First-principles data

LC-ωPBE-D3(BJ)/SMD//B3LYP-D4 run on aqueous Si-Si bond cleavage of SiF2-Si by F⁻ plus NH4⁺, ten-atom silicon cage capped with H, edge site, as on the (100) face (cluster model), with 3 extra water molecules treated explicitly, 1 mol L⁻¹ preassembled etchant, via an associative pathway (remark: this method missed its lab check; no saddle was found, so a constrained structure stands in for it; in ωB97M-V/SMD it lies below a neighboring minimum, so is no barrier from that side) finished: Gibbs free energy ΔG at 25 °C of the second transition state, in which the Si–Si bond breaks, referenced to infinitely separated reactants = 56.1 kJ mol⁻¹
ωB97M-V/C-PCM//B3LYP-D4 run on the aqueous cleavage of the Si-Ge bond of Si(GeH3)2(OH)-GeH3 (a cluster model of SiGe) by OH⁻ with N(CH3)4⁺, 3 further explicit waters, etchant at 1 mol/L, its parts already together, associative path (remark: this method missed its lab check; in ωB97M-V/SMD it lies below a neighboring minimum, so is no barrier from that side; the vibrations don't confirm a saddle) finished: free energy of the second transition state (Si–Ge bond breaking) relative to the isolated reactants at 25 °C = -10.8 kJ mol⁻¹
DLPNO-CCSD(T)/CBS//B3LYP-D4 plus ωB97M-V/SMD solvation run on Si–H bond oxidation in SiH(OH)2-H by aqueous peracetic acid (PAA), stepwise oxidative pathway, 1 M etchant, 3 added explicit waters (remark: this method missed its lab check; in ωB97M-V/SMD it lies below a neighboring minimum, so is no barrier from that side) finished: ΔG(TS2, 2 H transfers) vs. separated reactants at 25 °C = 70.6 kJ mol⁻¹
LC-ωPBE-D3(BJ)/SMD//B3LYP-D4 run on cleavage of the Si–O bond in Si(OH)3-OH by aqueous HF, 4 additional explicit H₂O, etchant at 1 mol L⁻¹, associative reaction path (remark: this method missed its lab check; in ωB97M-V/SMD it lies below a neighboring minimum, so is no barrier from that side) finished: TS2 free energy referenced to the free reactants (H-transfer step, T = 25 °C) = 28.5 kJ mol⁻¹
ωB97M-V/SMD//B3LYP-D4 run on aqueous-phase hydrolysis of the Ga-Sb linkage by water in the GaCl2(H2O)-SbH2 cluster representing GaSb, hydrolysis pathway, in pure water, 3 extra water molecules treated explicitly (remark: this method missed its lab check; no saddle was found, so a constrained structure stands in for it; includes the metal's uptake of water; the metal may hold too few waters) finished: free energy of the second transition state (Ga–Sb bond breaking) relative to the isolated reactants at 25 °C = 59.8 kJ mol⁻¹
ωB97M-V/C-PCM//B3LYP-D4 run on cleavage of the Si–Si bond in the Si cluster model SiH(SiH3)2-SiH3 by aqueous F⁻, no further explicit solvent waters, etchant at 1 M, associative pathway (remark: this method missed its lab check; no saddle was found, so a constrained structure stands in for it; with so few waters the separated reactants lie too high, so the etchant seems too reactive) finished: Gibbs free energy ΔG at 25 °C of the second transition state, in which the Si–Si bond breaks, referenced to infinitely separated reactants = 37.5 kJ mol⁻¹
r²SCAN-D4/SMD//B3LYP-D4 run on the aqueous cleavage of the Si-O bond of SiF3-OAl(OH)3⁻ (a cluster model of a silicate of Al) by H3PO4, 3 further explicit waters, etchant at 1 mol/L, associative path (remark: this method missed its lab check; in ωB97M-V/SMD it lies below a neighboring minimum, so is no barrier from that side; includes the metal's uptake of water; the metal may hold too few waters; forms with a further bridge, which can be much lower, were left out) finished: TS2 free energy referenced to the free reactants (H-transfer step, T = 25 °C) = -8.3 kJ mol⁻¹
PBE0-D3(BJ)/SMD//B3LYP-D4 run on aqueous cleavage of the Si-Ge bond of Si(OH)2-Ge on an edge of a ten-atom cage cut from silicon and capped with H, as on a (100) face, with Si elsewhere (a cluster model of SiGe) by HF, 3 additional explicit H₂O, etchant at 1 mol L⁻¹, associative reaction path (remark: this method missed its lab check; in ωB97M-V/SMD it lies below a neighboring minimum, so is no barrier from that side) finished: free energy of the second transition state (Si–Ge bond breaking) relative to the isolated reactants at 25 °C = 38.6 kJ mol⁻¹
r²SCAN-D4/SMD//B3LYP-D4 run on splitting of Sn(OH)F2-OSn(OH)3 (SnO2 model cluster) at the Sn–O bond by H2O2 (its O–O bond remaining unbroken) under aqueous conditions, microsolvated by 3 extra waters, 1 mol/L etchant, metal binds the entering ligand first (remark: this method missed its lab check; no saddle was found, so a constrained structure stands in for it; includes the metal's uptake of water; the metal may hold too few waters; forms with a further bridge, which can be much lower, were left out) finished: G(TS2) − G(separated reactants) for Sn–O bond breaking with H transfer at 25 °C = -89.9 kJ mol⁻¹
PBE0-D3(BJ)/SMD//B3LYP-D4 run on NH4⁺-assisted cleavage by F⁻ of the Si–N bond in a Si(CH3)3-NHSiH3 cluster representing SiCN in water, with 3 extra water molecules treated explicitly, 1 mol L⁻¹ preassembled etchant, via an associative pathway (remark: this method missed its lab check; in ωB97M-V/SMD it lies below a neighboring minimum, so is no barrier from that side) finished: free energy of the second transition state (Si–N bond breaking) relative to the isolated reactants at 25 °C = 43.8 kJ mol⁻¹
LC-ωPBE-D3(BJ)/SMD//B3LYP-D4 run on aqueous oxidation of the Ge-Si bond of Ge(OH)2-Si on an edge of a ten-atom cage cut from silicon and capped with H, as on a (100) face, with Si elsewhere (a cluster model of SiGe) by H2O2, stepwise oxidative pathway, 1 M etchant, 3 added explicit waters (remark: this method missed its lab check; in ωB97M-V/SMD it lies below a neighboring minimum, so is no barrier from that side) finished: G(TS2) − G(separated reactants) for Ge–Si bond breaking with H transfer at 25 °C = 67.8 kJ mol⁻¹
PBE0-D3(BJ)/SMD//B3LYP-D4 run on Si–O bond-breaking reaction between the F⁻ ion and Si(OH)F2-OH under aqueous conditions, 3 additional explicit H₂O, etchant at 1 mol L⁻¹, associative reaction path (remark: this method missed its lab check; in ωB97M-V/SMD it lies below a neighboring minimum, so is no barrier from that side) finished: ΔG(TS2, 2 H transfers) vs. separated reactants at 25 °C = 57.0 kJ mol⁻¹, ΔG(TS3, Si–O cleavage + H transfer) vs. separated reactants at 25 °C = 61.2 kJ mol⁻¹